ordered VW0.5Mo0.5 (space group Fm-3m, #225) by DFT-PBEsol → density of states within about 0.2 eV of the Fermi level 0.719 states/eV per atom, mean Fermi velocity 6.266 10⁵ m/s
Al3Pt (space group P2_1/m, #11) by DFT-HSE06 → calculated band gap 0.00 eV